We ran r2SCAN+rVV10 on Be2CuGaHg2Te6 in P2_1 and found that its mass per unit volume is 6.63 g cm⁻³, its energy above the lowest-energy combination of other phases is 30 meV atom⁻¹ and its atomization energy per atom is 2.90 eV/atom.

We ran r2SCAN meta-GGA on AgLaOTe in P4/nmm and found that its mass per unit volume is 7.23 g cm⁻³, its energy above the lowest-energy combination of other phases is -9 meV atom⁻¹ and its atomization energy per atom is 5.09 eV/atom.

We ran r2SCAN meta-GGA on LaScGe in P-62m and found that its mass per unit volume is 5.47 g cm⁻³, its energy above the lowest-energy combination of other phases is 39 meV atom⁻¹, its atomization energy per atom is 4.74 eV/atom and its density of states at the Fermi level is 0.37 per eV per atom.

When Ge2Mo3Si4 in I4/mmm is calculated with r2SCAN meta-GGA, the mass per unit volume is 7.23 g cm⁻³, the energy above the lowest-energy combination of other phases is 30 meV atom⁻¹, the atomization energy per atom is 5.15 eV/atom and the density of states at the Fermi level is 0.07 per eV per atom.

When HfSbN in Cmcm is calculated with r2SCAN meta-GGA, the mass per unit volume is 8.20 g cm⁻³, the atomization energy per atom is 5.67 eV/atom and the density of states at the Fermi level is 0.275 per eV per atom.

We ran r2SCAN+U+rVV10 on nickel nitrate in P2_1/c and found that its mass per unit volume is 3.31 g cm⁻³ and its energy above the lowest-energy combination of other phases is 5 meV atom⁻¹.

We ran HSEsol on AgI12K5Pb3 in P2/m and found that its mass per unit volume is 4.32 g cm⁻³.

We ran r2SCAN meta-GGA on Ag6HfY in P4mm and found that its mass per unit volume is 9.86 g cm⁻³, its energy above the lowest-energy combination of other phases is 93 meV atom⁻¹, its atomization energy per atom is 3.54 eV/atom and its density of states at the Fermi level is 0.40 per eV per atom.

When AgHgRu2O7 in Imma is calculated with r2SCAN meta-GGA, the mass per unit volume is 7.90 g cm⁻³, the energy above the lowest-energy combination of other phases is 1 meV atom⁻¹, the atomization energy per atom is 4.05 eV/atom and the density of states at the Fermi level is 0.19 per eV per atom.

We ran r2SCAN+rVV10 on Cd2TeS in Pna21 and found that its mass per unit volume is 5.42 g cm⁻³ and its atomization energy per atom is 2.68 eV/atom.

When Al4N8W3 in P6_3/mmc is calculated with r2SCAN meta-GGA, the mass per unit volume is 9.12 g cm⁻³, the energy above the lowest-energy combination of other phases is 305 meV atom⁻¹ and the atomization energy per atom is 5.95 eV/atom.

We ran r2SCAN+rVV10 on Rb2CoSe2 in Ibam and found that its mass per unit volume is 4.16 g cm⁻³, its energy above the lowest-energy combination of other phases is -49 meV atom⁻¹ and its atomization energy per atom is 3.40 eV/atom.

We ran optB86b-vdW on Cl4HIn4O6Tl in Cmc2_1 and found that its mass per unit volume is 5.22 g cm⁻³ and its energy above the lowest-energy combination of other phases is 37 meV atom⁻¹.

When GeIrMgRh2Sn in Pnma is calculated with r2SCAN meta-GGA, the mass per unit volume is 10.33 g cm⁻³, the atomization energy per atom is 4.91 eV/atom and the density of states at the Fermi level is 0.406 per eV per atom.

We ran r2SCAN meta-GGA on La3S4Se3Ta in P6_3 and found that its mass per unit volume is 5.43 g cm⁻³, its energy above the lowest-energy combination of other phases is 29 meV atom⁻¹ and its atomization energy per atom is 5.53 eV/atom.

When Ba2La2GeSe3 in Pmma is calculated with r2SCAN+rVV10, the mass per unit volume is 5.50 g cm⁻³, the energy above the lowest-energy combination of other phases is 66 meV atom⁻¹, the atomization energy per atom is 5.11 eV/atom and the density of states at the Fermi level is 0.10 per eV per atom.

We ran GGA-PBEsol on Cu2TbTl in Fm-3m and found that its mass per unit volume is 11.43 g cm⁻³ and its density of states at the Fermi level is 0.32 per eV per atom.

We ran r2SCAN meta-GGA on TiSi2 in Immm and found that its mass per unit volume is 4.13 g cm⁻³, its energy above the lowest-energy combination of other phases is 202 meV atom⁻¹, its atomization energy per atom is 5.01 eV/atom and its density of states at the Fermi level is 0.41 per eV per atom. Measurements on TiSi2 (Fddd) find a density of 4.043 g/cm³.

When Ti8C2N3 in R-3m is calculated with r2SCAN meta-GGA, the mass per unit volume is 4.84 g cm⁻³, the energy above the lowest-energy combination of other phases is 45 meV atom⁻¹, the atomization energy per atom is 6.47 eV/atom and the density of states at the Fermi level is 0.49 per eV per atom.

When Ti3N2 in Pbcn is calculated with r2SCAN meta-GGA, the mass per unit volume is 5.13 g cm⁻³, the energy above the lowest-energy combination of other phases is 318 meV atom⁻¹, the atomization energy per atom is 6.08 eV/atom and the density of states at the Fermi level is 0.59 per eV per atom.

We ran r2SCAN meta-GGA on ordered Mg0.2Zn0.8MoGa2 in I4/m and found that its mass per unit volume is 8.23 g cm⁻³, its energy above the lowest-energy combination of other phases is 23 meV atom⁻¹, its atomization energy per atom is 3.35 eV/atom and its density of states at the Fermi level is 0.09 per eV per atom.

We ran r2SCAN+rVV10 on Ba2In2Se6Sr in C2/m and found that its mass per unit volume is 5.00 g cm⁻³, its energy above the lowest-energy combination of other phases is 94 meV atom⁻¹ and its atomization energy per atom is 4.11 eV/atom.

We ran r2SCAN0 on BeO32Sr15 in Cm and found that its mass per unit volume is 4.58 g cm⁻³ and its energy above the lowest-energy combination of other phases is 61 meV atom⁻¹.

When As12CdMg5Sn6 in I-4 is calculated with r2SCAN meta-GGA, the mass per unit volume is 4.61 g cm⁻³, the energy above the lowest-energy combination of other phases is 13 meV atom⁻¹ and the atomization energy per atom is 3.02 eV/atom.